Computed values

ScZr₂N₃ (#164) | SOGGA | DOS within ~0.2 eV of EF 0.260 states/eV per atom
SrTiPt₂Ga (#119) | DFT-r2SCAN | DOS within ~0.2 eV of EF 0.935 states/eV per atom
CdPtAl₅ (#123) | r²SCAN-L | DOS within ~0.2 eV of EF 0.391 states/eV per atom
CaLa₂CuAl₃Ge₂ (#38) | r²SCAN+SOC | DOS within ~0.2 eV of EF 0.429 states/eV per atom
CaVO₂H (#123) | AM05 (remark: not the ground state; doubtful) | DOS within ~0.2 eV of EF 0.401 states/eV per atom
MgTi₂Pt₂ (#71) | revTPSS | DOS within ~0.2 eV of EF 0.873 states/eV per atom | spin polarization near EF 34.94 % | highest spin magnetic moment among all atomic sites 0.359 μ_B
Rh₂PdZn₃ (#123), P = 12 GPa | r²SCAN+D3(BJ)-ATM | DOS within ~0.2 eV of EF 0.335 states/eV per atom
orthorhombic Cu2GeSe3 (Imm2), +0.5% biaxial strain in the (001) plane | BEEF-vdW | DOS within ~0.2 eV of EF 0.186 states/eV per atom | E(ε) − E(0) 0.211 meV atom⁻¹ | mean biaxial stress (tension positive) 0.310 GPa